Simulation summary

Q: What does WC give for ScAgCuIn (space group F-43m)?
A: The N(E) within ~0.4 eV of E_F is 0.393 states/eV per atom.

Q: What does r2SCAN give for CaCuSb (space group F4̄3m)?
A: The heat of formation is -0.71 eV per atom.

Q: What does r2SCAN give for La₂C₂N₄BrCl (space group P1̄) (periodic 2/2 multilayer) (remark: doubtful)?
A: The conduction-band effective mass is 2.08 m_0.

Q: What does r2SCAN give for Nb₃Ta₂Mo₂ (space group R3̄m)?
A: The N(E) within ~0.4 eV of E_F is 0.937 states/eV per atom.

Task: estimate the r2SCAN+rVV10 result for HfVSe₄ (space group P3̄m1).
Answer: magnetization M 0.18 μB per atom

Q: What does PBEsol give for Y₂NiRh (space group Pmmn) (periodic 2/2 multilayer)?
A: The Debye temperature from elastic wave velocities is 260.8 K.

Q: What does PBEsol+DMFT give for ruthenia (RuO₂) (space group P4₂/mnm)?
A: The long-time d-shell moment in the paramagnet (maximum over sites) is 0.689 μB, the instantaneous d-shell moment (maximum over sites) is 1.673 μB and the ratio of the quasiparticle effective mass to the band mass is 1.722.

Task: estimate the r2SCAN result for Ca₂Mg₂TaNbN₆ (space group C2) (periodic 1/1 multilayer).
Answer: conduction-band effective mass 0.61 m_0